Computed values

Within PBEsol, MgCo2O4 (Fd-3m) (started as Fd-3m) (remark: doubtful: it includes the strain energy of another functional's geometry) is found to have an energy relative to the Pmmn phase of -61.48 meV per atom. HfZrO4 (I41/a) was studied in PBEsol, where its energy relative to the Pmmn phase equals -0.17 meV per atom. Ta2O5 (Pbam, orthorhombic) was studied in PBEsol, where its energy relative to the Pmmn phase equals 94.33 meV per atom. Within LDA, MgZnO2 (P3m1) is found to have an energy relative to the Pmmn phase of 15.03 meV per atom. CoSi (Fm-3m, cubic) was studied in PBE (remark: doubtful: it includes the strain energy of another functional's geometry), where its energy relative to the Pmmn phase equals 522.8 meV per atom. dyscrasite (Ag3Sb) (Pmm2, orthorhombic) was studied in PBE+D3(BJ) (remark: doubtful: it includes the strain energy of another functional's geometry), where its energy relative to the Pmmn phase equals 59.09 meV per atom. Within LDA, V2O5 (C2/m, monoclinic) is found to have an energy relative to the Pmmn phase of 121.9 meV per atom. Within r2SCAN, NiSi (F-43m, cubic) (remark: doubtful: it includes the strain energy of another functional's geometry) is found to have an energy relative to the Pmmn phase of 684.1 meV per atom. Nb2O5 (I4/mmm, tetragonal) was studied in PBEsol, where its energy relative to the Pmmn phase equals 134.2 meV per atom.